{"compound": "SiC(110) [F4̄3m]/rhombohedral NdAlO₃(101̄4) heterointerface", "method": "r2SCAN+rVV10 with HSE06 band edges", "remark": "4f levels left out", "hole barrier from the film into the substrate [eV]": 3.02, "electron barrier from the substrate into the film [eV]": -0.437}
{"compound": "fcc Pt(111)/rhombohedral LaAlO₃(0001)", "method": "r2SCAN+rVV10", "closest atomic contact across the interface [Å]": 2.09, "interface dipole potential step ΔV [eV]": 1.57}
{"compound": "orthorhombic BaCl₂(101)/SnSe(100) [Pnma]", "method": "r2SCAN+rVV10", "work of separation W_sep [J/m^2]": 0.222, "closest atomic contact across the interface [Å]": 3.25, "interface dipole potential step ΔV [eV]": 0.385}
{"compound": "cubic CdSe(110)/cubic GaSb(110) heterointerface", "method": "r2SCAN+rVV10 with HSE06 band edges", "hole barrier from the film into the substrate [eV]": -1.42, "electron barrier from the substrate into the film [eV]": -0.640}
{"compound": "rock-salt CdO(100)/orthorhombic Ca₂SnO₄(010) heterointerface, lattice match 2", "method": "r2SCAN+rVV10 with HSE06 band edges", "hole barrier from the film into the substrate [eV]": 0.688, "electron barrier from the substrate into the film [eV]": -2.91}
{"compound": "hexagonal La(0001)/orthorhombic ZrGe₂(001)", "method": "r2SCAN+rVV10", "work of separation W_sep [J/m^2]": 2.42, "closest atomic contact across the interface [Å]": 2.96, "contact potential [eV]": -0.944}
{"compound": "Ge₂Si₂O₇", "space_group": "C2/c", "method": "r2SCAN", "mass density [g/cm3]": 3.08, "signed distance to the hull of all other phases (positive above) [meV per atom]": 74, "cohesive energy Ec [eV per atom]": 5.68}
{"compound": "cubic Li₂Se(110)/orthorhombic Zn₂SnO₄(001) [spinel (100)] heterointerface, lattice match 2", "method": "r2SCAN+rVV10 with HSE06 band edges", "hole barrier from the film into the substrate [eV]": 1.11, "electron barrier from the substrate into the film [eV]": 1.98}
{"compound": "a-Al₀.₅Ta₀.₅O₁.₂₂N₀.₅₂/GaN gate stack", "method": "r2SCAN with hybrid band edges", "remark": "a learned potential made the glass", "hole barrier from the semiconductor into the insulator [eV]": 0.148}
{"compound": "TiN on InGaAs2(001)", "method": "r2SCAN", "interfacial energy γ [J/m^2]": 1.44}
{"compound": "CsCl-type PrCd(110)/cubic CaS(100)", "method": "r2SCAN+rVV10", "closest atomic contact across the interface [Å]": 3.01, "interface dipole potential step ΔV [eV]": 0.992}
{"compound": "body-centered tetragonal In(001) on top of cubic Li₃Sb(100), lattice match 2", "method": "r2SCAN+rVV10 with HSE06 band edges", "remark": "this method failed a lab check: a barrier's change between two metals on one substrate", "electron Schottky barrier [eV]": 0.825, "hole Schottky barrier [eV]": 0.204}
{"compound": "cubic BeSe(110)/monoclinic As₂Se₃(010)", "method": "r2SCAN+rVV10", "work of separation W_sep [J/m^2]": 0.226, "closest atomic contact across the interface [Å]": 3.38, "interface dipole potential step ΔV [eV]": 0.0122}
{"compound": "TiAl(101) on HfO2(100) (polar orthorhombic hafnia structure)", "method": "r2SCAN+rVV10 with HSE06 band edges", "electron Schottky barrier [eV]": 1.62}
{"compound": "a-Y₀.₆Ge₀.₄O₁.₂₄N₀.₃₁/4H-SiC gate stack", "method": "dielectric-dependent PBE0", "remark": "a learned potential made the glass", "theoretical Eg (insulator) [eV]": 4.89}
{"compound": "cubic RbCl(100)/orthorhombic SrSi₆N₈(100) heterointerface", "method": "r2SCAN+rVV10 with HSE06 band edges", "hole barrier from the film into the substrate [eV]": -2.16, "electron barrier from the substrate into the film [eV]": -0.307}
{"compound": "cubic TiC(100)/cubic ZnS(110)", "method": "r2SCAN+rVV10", "remark": "this method failed a lab check: work of separation", "work of separation W_sep [J/m^2]": 0.550}
{"compound": "P63/mmc Cd(0001) on Fd-3m C(111)", "method": "r2SCAN+rVV10", "closest atomic contact across the interface [Å]": 2.36, "interface dipole potential step ΔV [eV]": -1.11}
{"compound": "W(110) deposited on Y₂SiO₅(1̄11) (X2 oxyorthosilicate type)", "method": "r2SCAN+rVV10", "equilibrium interfacial distance d0 [Å]": 1.78}
{"compound": "cubic TiN(100)/α-Ti₃AlC₂(0001)", "method": "r2SCAN+rVV10", "work of separation W_sep [J/m^2]": 2.91, "closest atomic contact across the interface [Å]": 2.13, "contact potential [eV]": -1.93}
{"compound": "P63/mmc Mg(0001) on Fm-3m Fe3Al(111)", "method": "r2SCAN+rVV10", "work of separation W_sep [J/m^2]": 2.34, "closest atomic contact across the interface [Å]": 2.58, "contact potential [eV]": 0.0573}
{"compound": "W in Cu", "method": "r2SCAN", "SFE slope dγ_SF/dc [mJ/m² per at.%]": -0.229, "pure-metal stacking-fault energy [mJ/m²]": 51.1, "volume increase per atom of solute in solid solution [Å3]": 5.81}
{"compound": "Y2O2(O2)", "space_group": "P3121", "method": "G₀W₀@r2SCAN (with r2SCAN's spin-orbit coupling added)", "minimum vertical band gap from one-shot GW with spin-orbit coupling [eV]": 6.76, "theoretical offset of the smallest direct gap above the band gap in G0W0 with SOC [eV]": 0.20}
{"compound": "Pnma SnS(100) on P3121 Te(10-10)", "method": "r2SCAN+rVV10 with HSE06 band edges", "hole barrier from the film into the substrate [eV]": -0.122, "electron barrier from the substrate into the film [eV]": 0.695}
{"compound": "BeGa₂SnP₄", "space_group": "P4̄2m", "method": "r2SCAN", "volume [A^3/atom]": 20.1}
{"compound": "α-Pt₂Si(100) on top of cubic CaS(100)", "method": "r2SCAN+rVV10 with HSE06 band edges", "remark": "this method failed a lab check: a barrier's change between two metals on one substrate", "electron Schottky barrier [eV]": 1.13, "hole Schottky barrier [eV]": 2.27}
{"compound": "P21/m In6S7(001) on Pnma MoO3(100)", "method": "r2SCAN+rVV10", "work of separation W_sep [J/m^2]": 0.286, "closest atomic contact across the interface [Å]": 2.33, "interface dipole potential step ΔV [eV]": -1.23}
{"compound": "cubic PdCu₃(111)/α-B₆O(0001), lattice match 3", "method": "r2SCAN+rVV10", "closest atomic contact across the interface [Å]": 2.17, "interface dipole potential step ΔV [eV]": -0.338}
{"compound": "Fm-3m Ag(111) on P63/mmc BN(0001)", "method": "r2SCAN+rVV10", "remark": "this method failed a lab check: work of separation", "work of separation W_sep [J/m^2]": 0.460}
{"compound": "bilayer ZrTe₂", "method": "r2SCAN+rVV10", "remark": "this method failed a lab check: work of separation", "ideal work of separation [J/m^2]": 0.328}
{"compound": "bilayer with SnS₂ on top of WSSe", "method": "r2SCAN+rVV10 with HSE06 band edges", "electron barrier from the bottom layer into the top layer [eV]": -1.56}
{"compound": "fcc Pt(111)/tetragonal SnO₂(101)", "method": "r2SCAN+rVV10", "closest atomic contact across the interface [Å]": 2.02, "interface dipole potential step ΔV [eV]": -0.577}